formula; case; theory; remark; result
gas-phase reaction Mo(cyclo[CH2CHCHCHCHCHCH])(CO)2 + B(OH)(OSiH3)2 → MoH(cyclo[CH2CHCHCHCHCHCH])(OB(OSiH3)2)(CO)2; "second reactant: a molecular model of boron's hydroxyl; surface modeled: silica"; PW6B95-D3(BJ)//ωB97X-D3(BJ); not checked against measurements; 298 K activation enthalpy for the singlet channel measured from the separated-reactant asymptote 7.3 kJ mol⁻¹
the gas-phase oxidative addition Ir(C2H4)Cp + CH3CH2I → Ir(C2H4)(C2H5)CpI; -; PW6B95-D3(BJ)//ωB97X-D3(BJ); "the same calculation in ωB97M-V missed its lab check on activation energies; backside and radical paths weren't searched"; 298 K activation enthalpy for the singlet channel measured from the separated-reactant asymptote 4.3 kJ mol⁻¹
gas-phase reaction HfCl4 + Si(OH)(NH2)3 → Hf(OSi(NH2)3)Cl3 + HCl; "second reactant: a molecular model of a silanol on nitride; surface modeled: silicon nitride"; r2SCAN-D4//ωB97X-D3(BJ); "not checked against measurements; the saddle lies below the separated products; another of the model's groups binds in the highest saddle, which may lie too low"; 298 K activation enthalpy for the singlet channel measured from the separated-reactant asymptote -56.1 kJ mol⁻¹
the gas-phase reaction AlCl3 + HF → AlFCl2 + HCl; -; ωB97M-V//PBE0-D3(BJ); "not checked against measurements; the saddle lies below the separated products; the reactants first form a complex; the barrier from the reactants' complex may be much higher"; "ΔH‡ (298 K), one step, relative to separated reactants -40.7 kJ mol⁻¹; one-step Gibbs free energy barrier at 298 K and 1 bar relative to the separated reactants -1 kJ mol⁻¹; one-step Gibbs free energy barrier at 500 K and 1 bar relative to the separated reactants 27 kJ mol⁻¹; one-step Gibbs free energy barrier at 700 K and 1 bar relative to the separated reactants 55 kJ mol⁻¹"
gas-phase reaction V(NtBu)(OiPr)3 → V(NtBu)(OH)(OiPr)2 + propene; -; r2SCAN-D4//PBE0-D3(BJ); not checked against measurements; ΔH‡_298K for a single step 231.1 kJ mol⁻¹
the gas-phase reaction MoO2Br2 + cyclo[NHSiH2NHSiH2] → MoO(cyclo[NSiH2NHSiH2])(OH)Br2; "second reactant: a molecular model of a silazane ring of two Si; surface modeled: silicon nitride"; r2SCAN-D4//ωB97X-D3(BJ); "not checked against measurements; a structure keeps a stray imaginary mode"; 298 K activation enthalpy for the singlet channel measured from the separated-reactant asymptote 83.9 kJ mol⁻¹
the gas-phase reaction AlH2(dmap) → AlH(CH3N(CH3)CH2CH(CH2)O) + H2; dmap: 1-dimethylamino-2-propoxide; ωB97M(2)//PBE0-D3(BJ); the same calculation in ωB97M-V missed its lab check on main-group barriers; activation enthalpy ΔH‡ at 298 K, one step 261.7 kJ mol⁻¹
homogeneous gas reaction in which Ti(CH₃)Cl₃ and Si₂H₆ swap ligands to yield TiH(CH₃)Cl₂ and SiH₃SiH₂Cl; -; ωB97M-V//ωB97X-D3(BJ); not checked against measurements; 298 K activation enthalpy for the singlet channel measured from the separated-reactant asymptote 115.1 kJ mol⁻¹
gas-phase reaction Ta(OEt)5 + H2 → TaH(OEt)4 + EtOH; -; ωB97M(2)//PBE0-D3(BJ); "not checked against measurements; the saddle lies below the separated products"; ΔH‡ (298 K), one step, relative to separated reactants 113.9 kJ mol⁻¹
gas-phase reaction Co(tmeda)Cl2 → Co(CH3N(CH2)CH2CH2N(CH3)CH3)Cl + HCl; tmeda: tetramethylethylenediamine; ωB97M-V; "this method missed its lab check on main-group barriers; the saddle lies below the separated products; a bond opens before this saddle, over an unknown barrier"; "activation enthalpy ΔH‡ at 298 K, one step 236.0 kJ mol⁻¹; single-step activation entropy at 298 K and 1 bar -1 J/(mol K)"
the gas-phase reaction Al(Me-amd)(C2H5)2 → AlH(Me-amd)(C2H5) + C2H4; Me-amd: N,N'-dimethylacetamidinate; ωB97M(2)//PBE0-D3(BJ); the same calculation in ωB97M-V missed its lab check on main-group barriers; activation enthalpy ΔH‡ at 298 K, one step 206.9 kJ mol⁻¹
reaction of GeCl₄ with SiH₄ to form GeCl₃SiH₃ and HCl in the gas phase; -; r2SCAN-D4//ωB97X-D3(BJ); not checked against measurements; 298 K activation enthalpy for the singlet channel measured from the separated-reactant asymptote 214.2 kJ mol⁻¹
gas-phase reaction Ru(EtCp)2 + C6H5OH → Ru(OC6H5)(EtCp) + EtCpH; "second reactant: a molecular model of a phenolic hydroxyl; surface modeled: an oxidised carbon mask, or a resist; EtCpH: 1-ethylcyclopentadiene"; PBE0-D3(BJ)//ωB97X-D3(BJ); "not checked against measurements; the saddle lies below the separated products"; 298 K activation enthalpy for the singlet channel measured from the separated-reactant asymptote 174.7 kJ mol⁻¹
gas-phase reaction Ru(EtCp)2 + H2O → Ru(EtCp)(OH) + EtCpH; -; ωB97M(2)//PBE0-D3(BJ); "not checked against measurements; the saddle lies below the separated products; the barrier from the reactants' complex may be much higher"; ΔH‡ (298 K), one step, relative to separated reactants 212.2 kJ mol⁻¹
the gas-phase protolysis Ir(CH2CHCH2)(CO)3 + HCl → IrCl(CO)3 + CH3CHCH2; -; CCSD(T)//ωB97X-D3(BJ); "the same calculation in ωB97M-V missed its lab check on activation energies; part of the path wasn't followed, so the barrier may be higher; its basis overbinds saddles with such heavy atoms, so the barrier is probably too low"; 298 K activation enthalpy for the singlet channel measured from the separated-reactant asymptote 57.8 kJ mol⁻¹
gas-phase reaction Al(Me-amd)Cl2 → Al(CH3)Cl2 + CH3NCNCH3; Me-amd: N,N'-dimethylacetamidinate; ωB97M-V//PBE0-D3(BJ); "this method missed its lab check on main-group barriers; the saddle lies below the separated products; a bond opens before this saddle, over an unknown barrier"; activation enthalpy ΔH‡ at 298 K, one step 256.6 kJ mol⁻¹
the gas-phase reaction GaH2Et → GaH + C2H6; -; PBE0-D3(BJ); not checked against measurements; "ΔH‡_298K for a single step 217.1 kJ mol⁻¹; single-step entropy of activation, ΔS‡, at 298 K and 1 bar -10 J/(mol K)"
MoF₅ + HI → MoF₄I + HF (gas-phase protonolysis); -; ωB97M-V//ωB97X-D3(BJ); this method missed its lab check on activation energies; activation enthalpy at 298 K relative to the separated reactants on the doublet surface 15.2 kJ mol⁻¹
gas-phase reaction Al(CH3)3 + SiH3OH → Al(OSiH3)(CH3)2 + CH4; "second reactant: a molecular model of a lone silanol, in its smallest model; surface modeled: silica"; ωB97M-V//ωB97X-D3(BJ); not checked against measurements; 298 K activation enthalpy for the singlet channel measured from the separated-reactant asymptote -24.3 kJ mol⁻¹
the gas-phase oxidative addition RhCl(CO) + H2O → RhH(OH)Cl(CO); -; ωB97M-V//ωB97X-D3(BJ); this method missed its lab check on activation energies; 298 K activation enthalpy for the singlet channel measured from the separated-reactant asymptote 59.7 kJ mol⁻¹
the gas-phase reaction Fe(hfac)3 + H2O → Fe(OH)(hfac)2 + Hhfac; hfac: hexafluoroacetylacetonato; ωB97M(2)//PBE0-D3(BJ); "not checked against measurements; the saddle lies below the separated products; a ground state's spin is unsure; the barrier from the reactants' complex may be much higher"; ΔH‡ (298 K), one step, relative to separated reactants 71.6 kJ mol⁻¹
BCl₃ + CH₃CH(CH₃)OH → BCl₂OCH(CH₃)₂ + HCl (gas-phase protonolysis); -; PBE0-D3(BJ)//ωB97X-D3(BJ); the same calculation in ωB97M-V missed its lab check on activation energies; 298 K activation enthalpy for the singlet channel measured from the separated-reactant asymptote 7.5 kJ mol⁻¹
homogeneous gas reaction in which SiCl(CH₃)₃ and BH₃ swap ligands to yield SiH(CH₃)₃ and BH₂Cl; -; r2SCAN-D4//ωB97X-D3(BJ); not checked against measurements; 298 K activation enthalpy for the singlet channel measured from the separated-reactant asymptote 36.4 kJ mol⁻¹
gas-phase reaction Sc(Me-amd)3 → Sc(CH3NC(CH3)NCH2)(Me-amd) + HMe-amd; HMe-amd: N,N'-dimethylacetamidine, Me-amd: N,N'-dimethylacetamidinate; r2SCAN-D4//PBE0-D3(BJ); "the same calculation in ωB97M-V missed its lab check on main-group barriers; the saddle lies below the separated products; a bond opens before this saddle, over an unknown barrier"; activation enthalpy ΔH‡ at 298 K, one step 178.6 kJ mol⁻¹
Zn(CH₃)₂ + N₂H₄ → Zn(NH₂NH)(CH₃) + CH₄ (gas-phase protonolysis); -; PW6B95-D3(BJ)//ωB97X-D3(BJ); the same calculation in ωB97M-V missed its lab check on activation energies; 298 K activation enthalpy for the singlet channel measured from the separated-reactant asymptote 104.5 kJ mol⁻¹
gas-phase reaction Hf(CH3)2Cp2 + SiH(OSiH3)3 → HfH(CH3)Cp2 + Si(CH3)(OSiH3)3; "second reactant: a molecular model of a hydride; surface modeled: silica"; PBE0-D3(BJ)//ωB97X-D3(BJ); not checked against measurements; 298 K activation enthalpy for the singlet channel measured from the separated-reactant asymptote 57.5 kJ mol⁻¹
gas-phase reaction AsH2(NMe2) → AsH + HNMe2; -; ωB97M(2)//PBE0-D3(BJ); "not checked against measurements; the products need a change of spin"; ΔH‡_298K for a single step 176.2 kJ mol⁻¹
gas-phase reaction SbH3 + NH3 → SbH2(NH2) + H2; -; ωB97M-V//PBE0-D3(BJ); "not checked against measurements; the barrier from the reactants' complex may be much higher"; "ΔH‡ (298 K), one step, relative to separated reactants 186.1 kJ mol⁻¹; one-step Gibbs free energy barrier at 298 K and 1 bar relative to the separated reactants 226 kJ mol⁻¹; one-step Gibbs free energy barrier at 500 K and 1 bar relative to the separated reactants 252 kJ mol⁻¹; one-step Gibbs free energy barrier at 700 K and 1 bar relative to the separated reactants 278 kJ mol⁻¹"
gas-phase reaction Si(CH3)3(NHSi(CH3)3) + Si(CH3)(OSiH3)3 → Si(CH3)4 + Si(CH3)3(NHSi(OSiH3)3); "second reactant: a molecular model of a methyl; surface modeled: a low-k organosilicate"; PW6B95-D3(BJ)//ωB97X-D3(BJ); not checked against measurements; 298 K activation enthalpy for the singlet channel measured from the separated-reactant asymptote 217.0 kJ mol⁻¹
the gas-phase reaction Ta(NtBu)(NEt2)3 + H2 → Ta(NtBu)H(NEt2)2 + HNEt2; -; ωB97M-V//PBE0-D3(BJ); not checked against measurements; "ΔH‡ (298 K), one step, relative to separated reactants 110.8 kJ mol⁻¹; one-step Gibbs free energy barrier at 298 K and 1 bar relative to the separated reactants 149 kJ mol⁻¹; one-step Gibbs free energy barrier at 500 K and 1 bar relative to the separated reactants 175 kJ mol⁻¹; one-step Gibbs free energy barrier at 700 K and 1 bar relative to the separated reactants 203 kJ mol⁻¹"
gas-phase reaction HfF4 + H2S → HfF3(SH) + HF; -; r2SCAN-D4//PBE0-D3(BJ); "not checked against measurements; the saddle lies below the separated products; the barrier from the reactants' complex may be much higher"; ΔH‡ (298 K), one step, relative to separated reactants 38.3 kJ mol⁻¹
gas-phase reaction Mo(CO)5 + Si(OH)(OSiH3)3 → MoH(OSi(OSiH3)3)(CO)5; "second reactant: a molecular model of a lone silanol; surface modeled: silica"; r2SCAN-D4//ωB97X-D3(BJ); not checked against measurements; 298 K activation enthalpy for the singlet channel measured from the separated-reactant asymptote 59.8 kJ mol⁻¹